Q: What does r²SCAN + T-matrix and Boltzmann transport give for Mg_Si in 4H-silicon carbide (4H polytype, quasicubic silicon site, -2 charge state, without phonon-electron scattering, orientational average) (remark: this method missed its lab check on dopants that give free carriers; the defect's scattering is probably a little low)?
A: The threshold defect concentration (lowering the lattice thermal conductivity at 300 K by 10%) is 1.6e+19 cm⁻³ and the threshold defect concentration (lowering the lattice thermal conductivity at 300 K by 50%) is 3.8e+20 cm⁻³.

Q: What does r²SCAN + T-matrix and Boltzmann transport give for Na_Ga in zinc-blende gallium arsenide (charge state -2, free-carrier scattering neglected) (remark: this method missed its lab check on dopants that give free carriers; the defect's scattering is probably a little low)?
A: The threshold defect concentration (lowering the lattice thermal conductivity at 300 K by 10%) is 3.4e+18 cm⁻³ and the threshold defect concentration (lowering the lattice thermal conductivity at 300 K by 50%) is 7.7e+19 cm⁻³.

Task: estimate the HSE06 (partly with r²SCAN force constants) + T-matrix and Boltzmann transport result for Zn_In in cubic indium oxide (indium site of C2 point symmetry, charge q = -1, scattering from mobile carriers omitted) (remark: the same calculation in r2SCAN missed its lab check on dopants that give free carriers; the defect's scattering is probably a little low).
Answer: threshold defect concentration (lowering the lattice thermal conductivity at 300 K by 10%) 3.1e+20 cm⁻³

Q: What does r²SCAN + T-matrix and Boltzmann transport give for As_O in m-hafnium oxide (threefold-coordinated O site, -1 charge state, off-center As, free-carrier scattering neglected, directionally averaged) (remark: this method missed its lab check on dopants that give free carriers; the defect's scattering is probably a little low; the host's anharmonic force constants fit less well than usual)?
A: The threshold defect concentration (lowering the lattice thermal conductivity at 300 K by 10%) is 2.3e+19 cm⁻³ and the threshold defect concentration (lowering the lattice thermal conductivity at 300 K by 50%) is 3.7e+20 cm⁻³.

Task: estimate the PBEsol (partly with r²SCAN force constants) + T-matrix and Boltzmann transport result for Mo_Al in wurtzite aluminum nitride (charge state +1, 2 unpaired electrons, free-carrier scattering neglected, directionally averaged) (remark: the same calculation in r2SCAN missed its lab check on dopants that give free carriers; the defect's scattering is probably a little low; leaves out scattering by the defect's spin or reorientation).
Answer: threshold defect concentration (lowering the lattice thermal conductivity at 300 K by 10%) 2.8e+18 cm⁻³ and threshold defect concentration (lowering the lattice thermal conductivity at 300 K by 50%) 5.2e+19 cm⁻³

Task: estimate the PBEsol (partly with r²SCAN force constants) + T-matrix and Boltzmann transport result for Hf_Ga in indium gallium zinc oxide (R3m, No. 160) (ordered cell, q = +1, no phonon-electron scattering, isotropic average) (remark: the same calculation in r2SCAN missed its lab check on dopants that give free carriers; the defect's scattering is probably a little low; the real, disordered material conducts heat much less well).
Answer: threshold defect concentration (lowering the lattice thermal conductivity at 300 K by 10%) 6e+19 cm⁻³

Task: estimate the HSE06 (partly with r²SCAN force constants) + T-matrix and Boltzmann transport result for Cr_Si in zinc-blende Ge₀.₅Si₀.₅ (ordered configuration, charge state 0, spin S = 2/2) (remark: the same calculation in r2SCAN missed its lab check; leaves out scattering by the defect's spin or reorientation; from a small supercell, whose images affect the defect strongly; the real, disordered material conducts heat much less well).
Answer: threshold defect concentration (lowering the lattice thermal conductivity at 300 K by 10%) 1.6e+18 cm⁻³ and threshold defect concentration (lowering the lattice thermal conductivity at 300 K by 50%) 3.7e+19 cm⁻³

Q: What does HSE06 (partly with r²SCAN force constants) + T-matrix and Boltzmann transport give for Ti on Ge's site in diamond-cubic Ge (Fd-3m) (neutral) (remark: the same calculation in r2SCAN missed its lab check; from a small supercell, whose images affect the defect strongly)?
A: The threshold defect concentration (lowering the lattice thermal conductivity at 300 K by 10%) is 6.9e+18 cm⁻³ and the threshold defect concentration (lowering the lattice thermal conductivity at 300 K by 50%) is 1.4e+20 cm⁻³.

Task: estimate the PBEsol (partly with r²SCAN force constants) + T-matrix and Boltzmann transport result for interstitial Zn in C (Fd-3m) (charge -1, 1 unpaired electron, no free-carrier scattering) (remark: the same calculation in r2SCAN missed its lab check on dopants that give free carriers; leaves out scattering by the defect's spin or reorientation; from a small supercell, whose images affect the defect strongly).
Answer: threshold defect concentration (lowering the lattice thermal conductivity at 300 K by 10%) 1e+18 cm⁻³ and threshold defect concentration (lowering the lattice thermal conductivity at 300 K by 50%) 1.5e+19 cm⁻³

Q: What does HSE06 (partly with r²SCAN force constants) + T-matrix and Boltzmann transport give for Ti_Si in c-silicon (neutral charge state) (remark: the same calculation in r2SCAN missed its lab check; from a small supercell, whose images affect the defect strongly)?
A: The threshold defect concentration (lowering the lattice thermal conductivity at 300 K by 10%) is 3.5e+18 cm⁻³ and the threshold defect concentration (lowering the lattice thermal conductivity at 300 K by 50%) is 7.3e+19 cm⁻³.

Q: What does HSE06 (partly with r²SCAN force constants) + T-matrix and Boltzmann transport give for Liᵢ in monoclinic gallium oxide (q = +1, w/o free-carrier scattering, directional avg.) (remark: the same calculation in r2SCAN missed its lab check on dopants that give free carriers; the defect's scattering is probably a little low)?
A: The threshold defect concentration (lowering the lattice thermal conductivity at 300 K by 10%) is 8.9e+19 cm⁻³.

Task: estimate the HSE06 (partly with r²SCAN force constants) + T-matrix and Boltzmann transport result for N_O in magnesium oxide (Fm3̄m, No. 225) (net charge: +1, unpaired electrons: 2, free-carrier scattering omitted) (remark: the same calculation in r2SCAN missed its lab check on dopants that give free carriers; the defect's scattering is probably a little low; leaves out scattering by the defect's spin or reorientation).
Answer: threshold defect concentration (lowering the lattice thermal conductivity at 300 K by 10%) 3.2e+19 cm⁻³ and threshold defect concentration (lowering the lattice thermal conductivity at 300 K by 50%) 4.1e+20 cm⁻³

Q: What does HSE06 (partly with r²SCAN force constants) + T-matrix and Boltzmann transport give for Alᵢ in β-silicon nitride (q = +3, w/o free-carrier scattering, directional avg.) (remark: the same calculation in r2SCAN missed its lab check on dopants that give free carriers; the defect's scattering is probably a little low; this method makes the pure crystal's conductivity far too high; a defect's relative effect may be much too large)?
A: The threshold defect concentration (lowering the lattice thermal conductivity at 300 K by 10%) is 8.7e+18 cm⁻³ and the threshold defect concentration (lowering the lattice thermal conductivity at 300 K by 50%) is 1.4e+20 cm⁻³.

Q: What does r²SCAN + T-matrix and Boltzmann transport give for Cd_Al in sapphire (alumina) (q = -1, w/o free-carrier scattering, directional avg.) (remark: this method missed its lab check on dopants that give free carriers; the defect's scattering is probably a little low; may not be converged in the phonon mesh)?
A: The threshold defect concentration (lowering the lattice thermal conductivity at 300 K by 10%) is 1.8e+19 cm⁻³ and the threshold defect concentration (lowering the lattice thermal conductivity at 300 K by 50%) is 3.5e+20 cm⁻³.

Task: estimate the r²SCAN + T-matrix and Boltzmann transport result for Si_Al in zinc-blende aluminum phosphide (F4̄3m, No. 216) (charge state +1, free-carrier scattering neglected) (remark: this method missed its lab check on dopants that give free carriers; the defect's scattering is probably a little low).
Answer: threshold defect concentration (lowering the lattice thermal conductivity at 300 K by 10%) 5.6e+19 cm⁻³

Task: estimate the r²SCAN + T-matrix and Boltzmann transport result for In_Be in bromellite (beryllium oxide) (q = -1, w/o free-carrier scattering, directional avg.) (remark: this method missed its lab check on dopants that give free carriers; the defect's scattering is probably a little low).
Answer: threshold defect concentration (lowering the lattice thermal conductivity at 300 K by 10%) 2.8e+18 cm⁻³ and threshold defect concentration (lowering the lattice thermal conductivity at 300 K by 50%) 3.4e+19 cm⁻³

Task: estimate the HSE06 (partly with r²SCAN force constants) + T-matrix and Boltzmann transport result for Al_B in boron nitride (F4̄3m, No. 216) (neutral charge state) (remark: the same calculation in r2SCAN missed its lab check).
Answer: threshold defect concentration (lowering the lattice thermal conductivity at 300 K by 10%) 5.7e+18 cm⁻³ and threshold defect concentration (lowering the lattice thermal conductivity at 300 K by 50%) 1.2e+20 cm⁻³

Task: estimate the HSE06 (partly with r²SCAN force constants) + T-matrix and Boltzmann transport result for Nb_In in zinc-blende indium phosphide (F4̄3m, No. 216) (charge state +2, free-carrier scattering neglected) (remark: the same calculation in r2SCAN missed its lab check on dopants that give free carriers; the defect's scattering is probably a little low; from a small supercell, whose images affect the defect strongly).
Answer: threshold defect concentration (lowering the lattice thermal conductivity at 300 K by 10%) 3.2e+18 cm⁻³ and threshold defect concentration (lowering the lattice thermal conductivity at 300 K by 50%) 4.2e+19 cm⁻³

Task: estimate the r²SCAN + T-matrix and Boltzmann transport result for Be_Al in zinc-blende aluminum arsenide (F4̄3m, No. 216) (charge state -1, free-carrier scattering neglected) (remark: this method missed its lab check on dopants that give free carriers; the defect's scattering is probably a little low).
Answer: threshold defect concentration (lowering the lattice thermal conductivity at 300 K by 10%) 3e+19 cm⁻³ and threshold defect concentration (lowering the lattice thermal conductivity at 300 K by 50%) 5.1e+20 cm⁻³

Q: What does PBEsol (partly with r²SCAN force constants) + T-matrix and Boltzmann transport give for N on O's site in rutile SnO2 (P42/mnm) (charge -1, no free-carrier scattering, averaged over directions) (remark: the same calculation in r2SCAN missed its lab check on dopants that give free carriers; the defect's scattering is probably a little low)?
A: The threshold defect concentration (lowering the lattice thermal conductivity at 300 K by 10%) is 1.9e+20 cm⁻³.

Q: What does PBEsol (partly with r²SCAN force constants) + T-matrix and Boltzmann transport give for N_As in cubic boron arsenide (neutral charge state) (remark: the same calculation in r2SCAN missed its lab check)?
A: The threshold defect concentration (lowering the lattice thermal conductivity at 300 K by 10%) is 8.8e+17 cm⁻³ and the threshold defect concentration (lowering the lattice thermal conductivity at 300 K by 50%) is 1e+19 cm⁻³.